DFT results

crystal & method & calculated band gap [eV] \\
\hline
β-lithium hexafluorovanadate(III) & r²SCAN+U & 1.83 \\